When the (10-10) surface plane of Al3Ni2 (P-3m1, trigonal) (D513 structure, 17.3 Å slab, relaxed in the 1×1 cell, cut between atomic planes 1.16 Å apart, with Al outermost on one side and Ni and Al on the other, on the side cut with Al outermost, for the Al atom 2.30 Å below the outermost atom) is calculated with DFT (r2SCAN), the out-of-plane displacement Δz from the bulk site (positive outward) is -0.06 angstrom, the lateral displacement relative to the bulk-terminated position is 0.00 angstrom, the Bader effective charge Q is 1.73 e and the shortest Al-Ni interatomic distance is 2.422 angstrom.
When the (10-14) surface plane of SiC (P63mc, hexagonal) (4H polytype, 16.5 Å slab, relaxed in the 1×1 cell, cut between atomic planes 0.16 Å apart, with Si outermost on one side and C on the other, on the side cut with Si outermost, for the C atom 0.95 Å below the outermost atom) is calculated with DFT (r2SCAN) (remark: may depend on the slab's thickness), the out-of-plane displacement Δz from the bulk site (positive outward) is 0.08 angstrom, the lateral displacement relative to the bulk-terminated position is 0.20 angstrom, the Bader effective charge Q is -2.67 e, the shortest C-Si interatomic distance is 1.889 angstrom and the on-site magnetic moment m is 0.05 μB.
We ran DFT (r2SCAN) on the (10-10) surface plane of Al3Ir (P63/mmc, hexagonal) (Na3As-type structure, 18.5 Å slab, relaxed in the 1×1 cell, a cut that shares one atomic plane's atoms between the two sides, with Al outermost on both sides, for the Al atom 1.24 Å below the outermost atom) and found that its out-of-plane displacement Δz from the bulk site (positive outward) is -0.07 angstrom, its lateral displacement relative to the bulk-terminated position is 0.02 angstrom, its Bader effective charge Q is 1.34 e and its shortest Al-Ir interatomic distance is 2.57 angstrom.
We ran DFT (r2SCAN) on the (211) surface plane of AlCo (Pm-3m, cubic) (16.1 Å slab, relaxed in the 1×1 cell, cut between atomic planes 1.15 Å apart, with Co and Al outermost on both sides, for the Co atom 2.31 Å below the outermost atom) and found that its out-of-plane displacement Δz from the bulk site (positive outward) is -0.01 angstrom, its lateral displacement relative to the bulk-terminated position is 0.02 angstrom, its Bader effective charge Q is -1.91 e and its shortest Co-Al interatomic distance is 2.424 angstrom.
We ran DFT (r2SCAN) on the (010) surface plane of SnCu3 (Pmmn, orthorhombic) (D0a structure, axes b < c < a, 17.1 Å slab, relaxed in the 1×1 cell, cut between atomic planes 2.14 Å apart, with Cu and Sn outermost on both sides, for the Sn atom 2.40 Å below the outermost atom) and found that its out-of-plane displacement Δz from the bulk site (positive outward) is 0.01 angstrom, its lateral displacement relative to the bulk-terminated position is 0.03 angstrom, its Bader effective charge Q is 0.28 e and its shortest Sn-Cu interatomic distance is 2.659 angstrom.
We ran DFT (r2SCAN) on the (111) surface plane of AlAs (F-43m, cubic) (19.7 Å slab, relaxed in the 1×1 cell, cut between atomic planes 2.46 Å apart, with Al outermost on one side and As on the other, on the side cut with As outermost, for the Al atom 0.70 Å below the outermost atom) (remark: may depend on the slab's thickness) and found that its out-of-plane displacement Δz from the bulk site (positive outward) is 0.04 angstrom, its lateral displacement relative to the bulk-terminated position is 0.00 angstrom, its Bader effective charge Q is 2.02 e, its shortest Al-As interatomic distance is 2.42 angstrom and its on-site magnetic moment m is 0.01 μB.
We ran DFT-PBEsol on a kink in the step along [1-10] on the (110) surface of Ir (Fm-3m, cubic) (unreconstructed, from the vicinal (10 11 -2) surface with kinks 10.8 Å apart and terraces 10.1 Å wide, for the Ir atom with 8 neighbours within 3.25 Å) and found that its atomic shift from the bulk-truncated position perpendicular to the vicinal plane (positive toward the vacuum) is -0.08 angstrom, its average relative bond-length change Δd/d_bulk is -1.5 % and its εd − EF (occupied states only) is -3.08 eV.
We ran DFT (r2SCAN) on the (100) surface of HfC (Fm-3m) (16.2 Å slab, relaxed in the 1×1 cell, cut between atomic planes 2.32 Å apart, with Hf and C outermost on both sides, for the outermost C atom) and found that its out-of-plane displacement Δz from the bulk site (positive outward) is 0.00 angstrom, its lateral displacement relative to the bulk-terminated position is 0.00 angstrom, its Bader effective charge Q is -1.94 e and its shortest C-Hf interatomic distance is 2.322 angstrom.